Computed values

DFT-r2SCAN gives Co2Ni3 (space group I4/mmm) a heat of formation of -0.01 eV atom⁻¹. r2SCAN+rVV10 gives ordered MgTe0.75Se0.25 (space group P-4m2) a r2SCAN Boltzmann-transport lattice thermal conductivity κl along the best-conducting direction at 300 K of 10.79 W m-1 K-1. linear response in r2SCAN predicts that KCu4Se3 (space group P4/mmm) has a λ of 0.32. DFT-HSE06 gives BaZnO2 (space group P3121) a calculated direct band gap of 3.96 eV and a bandgap calculated with spin–orbit coupling (SOC) of 3.94 eV.